Simulation summary

At the PBE0-D3(BJ) on r²SCAN+rVV10 geometries level, one HF molecule in a-SiOₓ (x = 1.75, Si40O70 model) (at one cell's bottleneck, in a ring of 8 Si and 7 O atoms, centred 2.09 Å from the nearest atom of the undisturbed glass, closest contact H to O 1.57 Å) (remark: not checked against measurements; the glass is a bond-switching model; one of the path's saddles is unconfirmed, so the barrier may be too low) shows a permeation energy barrier ΔE_perm (top of the easiest pathway through the glass, with the free gas as zero) of 0.30 eV and a diffusion energy barrier ΔE_diff (top of the easiest pathway through the glass, with the lowest-energy site as zero) of 0.71 eV.
According to rev-vdW-DF2 on r²SCAN+rVV10 geometries, one Ar atom in Y2Si2O7 (amorphous) (at one cell's bottleneck, in a ring of 3 Y, 3 Si and 6 O atoms, centred 1.81 Å from the nearest atom of the undisturbed glass, closest contact Ar to O 2.54 Å) (remark: not checked against measurements; a learned potential made the glass; bonds of the glass change) has a permeation energy barrier ΔE_perm (top of the easiest pathway through the glass, with the free gas as zero) of 4.00 eV and a diffusion energy barrier ΔE_diff (top of the easiest pathway through the glass, with the lowest-energy site as zero) of 3.58 eV.
According to PBE0-D3(BJ) on r²SCAN+rVV10 geometries, one triplet O2 molecule in Y2O3 (amorphous) (at one supercell's bottleneck, with a closest O–O contact of 2.12 Å and its centre 1.78 Å from the nearest atom of the empty host) (remark: not checked against measurements; a learned potential made the glass; bonds of the glass change; the search can miss sites where the gas takes an electron or reacts; for the intact gas, which may also react with the glass; the gas reacts beyond the saddle; the gas is partly an ion, which semilocal DFT favours; some of the gas's spin passes to the glass; a lower path may be missing; the top is approximate, as no saddle converged) has a permeation energy barrier ΔE_perm (top of the easiest pathway through the glass, with the free gas as zero) of 3.49 eV.
At the PBE0-D3(BJ) on r²SCAN+rVV10 geometries level, one Ar atom in Ga2O3 (amorphous) (at one cell's bottleneck, in a ring of 5 Ga and 5 O atoms, centred 1.67 Å from the nearest atom of the undisturbed glass, closest contact Ar to O 2.36 Å) (remark: not checked against measurements; a learned potential made the glass; bonds of the glass change; a lower path may be missing; the top is approximate, as no saddle converged) shows a permeation energy barrier ΔE_perm (top of the easiest pathway through the glass, with the free gas as zero) of 4.71 eV and a diffusion energy barrier ΔE_diff (top of the easiest pathway through the glass, with the lowest-energy site as zero) of 4.40 eV.